Computed values

* HfZrO4 (P21), Ag on Hf's site, an ordered alloy: DFT (r2SCAN) (remark: the spin is unsure) μ_Ag in the PAW sphere at defect charge state q = -2 0.47 Bohr magnetons